| compound | system | functional | minimum In–O bond length [angstrom] | largest bonded In–O distance [angstrom] | In–O bond length to the adsorbate [angstrom] |
|---|---|---|---|---|---|
| C-type (bixbyite) In$_{2}$O$_{3}$(111) without adsorbates | surface In atom (bonded to 5 O, and to O of the adsorbate; 0.9 Å below the adsorbate-free surface's top heavy atom) beside intact adsorbed MeOH, coverage 0.56 per nm² | r²SCAN+rVV10 | 2.14 | 2.20 | 2.33 |